Simulation summary

We ran r2SCAN+rVV10 on a surface Mo atom (bonded to 10 Mo, and to C of the adsorbate; level with the adsorbate-free surface's top heavy atom; one of 2 alike) beside intact adsorbed thiophene on bare Mo(110) (coverage 0.89 per nm²) (remark: at best metastable, as a reacted form is lower) and found that its d_min(Mo–Mo) is 2.66 Å, its length of the longest molybdenum–molybdenum bond is 3.16 Å and its r(Mo_surf–C_ads) is 2.41 Å.